| crystal | symmetry | case | theory | remark | result |
|---|---|---|---|---|---|
| InGaZnO4 | P2/m | interstitial F, Ga and Zn ordered in rows, charge 0, spin 1/2, about Cs symmetry, nucleus: Zn with 4 O at 1.96 to 1.99 Å, 3.53 Å from the atom with the most spin, mean of 2 alike | DD-PBE0 on HSE06 geometries | the sign means little, as η is near 1 | ⁶⁷Zn quadrupolar coupling constant CQ 6.66 MHz |
| antipolar Pbca Hf0.5Zr0.5O2 co-doped with 6.25% Al and 3.12% Ge on the cation sublattice and charge-compensated by 1.56% vacancies on the O sublattice | - | stress-free, Zr15Hf14Al2GeO63 SQS supercell, one configuration | r²SCAN | not checked against measurements | total energy relative to the ferroelectric orthorhombic phase (Pca21) 18.9 meV per formula unit |